First-principles data

- LiF$_2$ [P$\bar{1}$, #2]: PBEsol (remark: without LO-TO splitting) highest-frequency Γ mode without LO–TO splitting 743 cm⁻¹
- L12 Pt3In [Pm-3m], +0.8% biaxial strain in the (111) plane: PET-OMAD-S (machine-learned potential) (remark: without LO-TO splitting) highest-frequency Γ mode without LO–TO splitting 183 cm⁻¹
- WRu$_3$Al$_2$ [P4/mmm, #123], -1% equibiaxial strain in (100): HISS (remark: without LO-TO splitting) highest-frequency Γ mode without LO–TO splitting 421 cm⁻¹
- RbMgAuS$_2$ [Cmme, #67]: HSE06 (remark: without LO-TO splitting) highest-frequency Γ mode without LO–TO splitting 371 cm⁻¹
- Hf2MnRu [Fm-3m], on the lattice of Ta2MnRu: PET-OMat-S (machine-learned potential) (remark: without LO-TO splitting) highest-frequency Γ mode without LO–TO splitting 232 cm⁻¹
- Ag$_2$CuAl$_3$ [Cmmm, #65]: PBEsol (remark: without LO-TO splitting) highest-frequency Γ mode without LO–TO splitting 301 cm⁻¹
- Cd$_5$MgS$_4$Te$_2$ [P3m1, #156]: PET-OMat-S (machine-learned potential) (remark: without LO-TO splitting) highest-frequency Γ mode without LO–TO splitting 340 cm⁻¹
- Rh$_2$As [Fm$\bar{3}$m, #225]: HSE06 (remark: without LO-TO splitting) highest-frequency Γ mode without LO–TO splitting 250 cm⁻¹
- Y$_4$NbV$_3$Si$_4$ [I$\bar{4}$2m, #121], in the Sc$_4$NbV$_3$Si$_4$ lattice: r2SCAN (remark: without LO-TO splitting) highest-frequency Γ mode without LO–TO splitting 415 cm⁻¹
- Cd4Al [Immm]: PET-OMAD-S (machine-learned potential) (remark: without LO-TO splitting) highest-frequency Γ mode without LO–TO splitting 177 cm⁻¹
- In4B2N4AsP [Cm]: PET-OMat-S (machine-learned potential) (remark: without LO-TO splitting) highest-frequency Γ mode without LO–TO splitting 908 cm⁻¹
- MgYAlSn$_2$ [P3m1, #156]: HSE06 (remark: without LO-TO splitting) highest-frequency Γ mode without LO–TO splitting 258 cm⁻¹
- Sr$_2$Ca$_2$Zn$_2$P$_2$BiSb [Cm, #8]: PET-OMAD-S (machine-learned potential) (remark: without LO-TO splitting) highest-frequency Γ mode without LO–TO splitting 278 cm⁻¹
- AtBr$_3$ [Cmc2$_1$, #36], in the AtCl$_3$ lattice: rev-vdW-DF2 (remark: without LO-TO splitting) highest-frequency Γ mode without LO–TO splitting 203 cm⁻¹
- BiGeTe$_2$ [R$\bar{3}$m, #166]: vdW-DF (remark: without LO-TO splitting) highest-frequency Γ mode without LO–TO splitting 132 cm⁻¹
- Na$_2$CdZnF$_6$ [Fm$\bar{3}$m, #225]: r2SCAN (remark: without LO-TO splitting) highest-frequency Γ mode without LO–TO splitting 564 cm⁻¹
- TaNiB$_4$ [Cmmm, #65]: PET-OMat-S (machine-learned potential) (remark: without LO-TO splitting) highest-frequency Γ mode without LO–TO splitting 1046 cm⁻¹
- GaAl$_4$N$_5$ [I4/m, #87], +0.5% uniaxial deformation along [001]: r2SCAN (remark: without LO-TO splitting) highest-frequency Γ mode without LO–TO splitting 720 cm⁻¹
- NaLaIn2Cl6 [R3]: r2SCAN (remark: without LO-TO splitting) highest-frequency Γ mode without LO–TO splitting 257 cm⁻¹
- N$_2$S$_3$O$_2$ [C2/c, #15]: r2SCAN+D3(BJ) (remark: without LO-TO splitting) highest-frequency Γ mode without LO–TO splitting 1209 cm⁻¹
- Bi$_3$ScS$_3$Te$_3$ [Pm, #6]: rVV10 (remark: without LO-TO splitting) highest-frequency Γ mode without LO–TO splitting 248 cm⁻¹
- orthorhombic Ba$_2$In$_2$O$_5$: PBEsol (remark: without LO-TO splitting) highest-frequency Γ mode without LO–TO splitting 627 cm⁻¹
- Sr$_2$ScTaO$_6$ [P4/mmm, #123]: PBEsol (remark: without LO-TO splitting) highest-frequency Γ mode without LO–TO splitting 846 cm⁻¹
- BiMoN3 [Cmcm], on the lattice of YMoN3: PBEsol (remark: without LO-TO splitting) highest-frequency Γ mode without LO–TO splitting 885 cm⁻¹